compound & symmetry & case & theory & remark & result \\
\hline
Zr3Pd4Sb4 & I-42m & point defect Zr_{Sb}^{0} (site 1 of 2), 33-atom supercell, elemental reference states & r2SCAN+SOC & doubtful: it includes the strain energy of another functional's geometry & energy of formation 3.65 eV \\
LaNiCuSi2(100) surface & I-4m2 & thickness t = 4.1 Å & AM05 & - & work function 3.24 eV \\
MoPt2-type WPt2 & - & point defect Zn_{Pt}, substituted fraction x = 1/18 & r2SCAN meta-GGA & - & electronic DOS in a window of about ±0.4 eV centered on the Fermi energy 0.487 states/eV per atom \\
ScMn3Ni8 & P3m1 & - & GGA-PBEsol & - & electronic DOS in a window of about ±0.4 eV centered on the Fermi energy 0.929 states/eV per atom; near-E_F spin polarization -32.97 %; largest atomic spin magnetic moment 3.653 μ_B \\
Hf4SSe6Te & Cm & - & HSE06+D3 & - & a-axis lattice constant 14.39 angstrom; lattice parameter b 3.755 angstrom; unit cell dimension c 12.96 angstrom; ρ 7.160 g/cm^3; mean NN distance 2.639 angstrom; conventional unit-cell parameter β 116.8 deg \\
BaPdNiZn(11-20) surface & R3m & thickness t = 6.5 Å & r2SCAN+rVV10 & - & work function 3.19 eV \\
NiAgCu2Al6 & Cm & - & r2SCAN+rVV10 & - & electronic DOS in a window of about ±0.4 eV centered on the Fermi energy 0.229 states/eV per atom \\
Pd3NiS8 & R-3m & - & r2SCAN+D3(BJ) & - & mean atomic volume 18.8 Å³/atom \\
ScHfCuGa(110) surface & F-43m & thickness t = 9.2 Å & rMS-RPBEl & doubtful: it includes the strain energy of another functional's geometry & surface energy σ 1.42 J/m2 \\
YPd2Ga & Pnma & (001) surface, 8.3 Å film & WC & - & work function 3.78 eV \\
Ga7Te10 & R32 & point defect Cu_{Ga} (site 2 of 3), substituted fraction x = 1/14 & r2SCAN+SOC & doubtful: it includes the strain energy of another functional's geometry & energy of substitution 0.85 eV \\
Pt8Al & I4/mmm & - & r2SCAN meta-GGA & - & a-axis lattice constant 8.317 angstrom; unit cell dimension c 3.912 angstrom; ρ 19.49 g/cm^3; mean NN distance 2.720 angstrom; smallest interatomic separation 2.702 angstrom \\
ScPdAuZn & F-43m & - & GGA-PBEsol & - & bulk elastic modulus 134 GPa \\
Zr4Ti7VMo4 & I4mm & dopants on nearby sites & HSE06 hybrid DFT & - & electronic DOS in a window of about ±0.4 eV centered on the Fermi energy 1.095 states/eV per atom \\
La2CoCuC & P4/mmm & point defect V_{Co}^{0}, 30-atom supercell, elemental reference states & SOGGA11 & doubtful: it includes the strain energy of another functional's geometry & energy of formation 3.41 eV \\
ordered Hg0.25Zn0.75Te & Cm & - & r2SCAN+D3(BJ) & - & enthalpy of formation -0.43 eV/atom \\
Sc2V2GeSi & P4mm & Hf substituting for Sc (5-fold site), 25% Hf & PBEsol+DMFT & - & maximum PM-phase persistent d-shell moment 0.264 μ_B; max. instantaneous d moment 1.878 μ_B \\
TiSn2Pt2Se10 & P3m1 & point defect Sb_{Pt} (site 1 of 2), substituted fraction x = 1/6 & GAM & doubtful: it includes the strain energy of another functional's geometry & energy of substitution 0.52 eV \\
LaScP2 & - & (11-20) surface slab, around 12 Å in thickness, indices relative to the ordered structure's axes & r2SCAN meta-GGA & - & work function 3.64 eV \\
Fr2PdBr6 & Fm-3m & (111) surface, 12.4 Å film & r2SCAN meta-GGA & - & surface energy σ 0.09 J/m2 \\
MgAg3ZnGa(001) surface & P21/m & thickness t = 8.9 Å & rMS-RPBEl & doubtful & work function 3.93 eV \\
Ca4AgPd3Zn2 & C2 & - & PET-OMat-S (machine-learned potential) & - & bulk elastic modulus 54 GPa \\
MoCo2Al(110) surface & Fm-3m & thickness t = 8.2 Å & r2SCAN meta-GGA & - & work function 4.82 eV \\
BeZnSe2(010) surface & Pmc21 & thickness t = 13.2 Å & DFT-LDA & - & EA 3.65 eV \\
scheelite-type BaWO4 & I41/a & (001) surface, 6.3 Å film & DFT-LDA & - & EA 2.55 eV \\
orthorhombic MoO3 & - & point defect Au_{Mo}, doped with 12.5% gold & r2SCAN+rVV10 & - & a-axis lattice constant 13.72 angstrom; lattice parameter b 3.738 angstrom; unit cell dimension c 3.832 angstrom; doped-site bond distance d_avg, averaged over the 4 nearest neighbours 1.953 angstrom; per-atom volume change ΔV/V_0 -0.661 % \\
Y4SnC2Bi(11-20) surface & P-6m2 & thickness t = 7.2 Å & HISS & - & electronic DOS in a window of about ±0.2 eV centered on the Fermi energy 0.265 states/eV per atom \\
Mg3YCu3(0001) surface & P63/m & thickness t = 8.7 Å & HSE06 hybrid DFT & - & theoretical band-gap energy 0.00 eV \\
ScNbGe & - & (001) surface slab, around 7 Å in thickness, indices relative to the ordered structure's axes & DFT-LDA & - & electronic DOS in a window of about ±0.2 eV centered on the Fermi energy 1.002 states/eV per atom \\
CaMn4Al8 & Immm & point defect V_{Al}^{0} (14-fold site), 26 atoms/cell & GGA-PBEsol & doubtful: it relaxed to a cell whose proportions differ from the given one's by over 8% & electronic DOS in a window of about ±0.4 eV centered on the Fermi energy 0.803 states/eV per atom; near-E_F spin polarization 0.12 %; M_tot per cell 0.216 μ_B; largest atomic spin magnetic moment 1.520 μ_B \\
TaNi6Ga & P4/mmm & point defect Nb_{Ta}, substituted fraction x = 1/4 & r2SCAN meta-GGA & - & energy of substitution 0.31 eV \\
Be6Nb8V & P1 & close pair & HISS & - & electronic DOS in a window of about ±0.4 eV centered on the Fermi energy 0.737 states/eV per atom \\